Calculations on the (010) face of Rh5Sn [C2/m] (7.8 Å thick film) with PBEsol yield a work function of 5.03 eV. With PBEsol, we obtain for the (10-10) face of Sc2FeCo3 [P63/mmc] (4.2 Å thick film) a work function of 3.35 eV. With r2SCAN, we obtain for the (10-10) face of Ta4W2Mo3 [P-3m1] (11.7 Å thick film) a work function of 4.08 eV. With r2SCAN, we obtain for the (100) surface of Au3Sn2Sb [C2/c] (10.2 Å film) a work function of 4.37 eV. Calculations on the (010) face of SrCa2In2Ge [Cmcm] (11.7 Å thick film) with HISS yield a work function of 2.78 eV. With r2SCAN, we obtain for the (001) face of Pd6Au5Ag [P2/m] (13.7 Å thick film) a work function of 5.30 eV. With HSE06, we obtain for a (110)-oriented film of RhPdZnGa (thickness ≈ 8 Å) a work function of 4.77 eV. With r2SCAN, we obtain for a (11-20)-oriented film of SrCuAs (~8 Å thick, indexed on the ordered crystal's axes, outermost As replaced by Sb) a work function of 3.17 eV.